DFT results

formula & space group & case & theory & result \\
\hline
SmTlS2 & R-3m & Bi substituting for Sm, 1 in 7 & GGA-PBEsol & DOS near E$_{F}$ (about ±0.4 eV) 1.541 states/eV per atom; degree of spin polarisation around E$_{F}$ 92.98 %; cell spin magnetic moment 30.23 μ_B; largest local magnetic moment (spin contribution) 5.251 μ_B \\
V9Se8 & P1 & Bi substituting for Se (site 2 of 8), 1 in 16 & mBEEF & DOS near E$_{F}$ (about ±0.4 eV) 0.627 states/eV per atom \\